Calculated properties

Compound, Symmetry, Theory, Volume [Å^3/atom]
ZnMgTe2, Cm, PBE, 32.3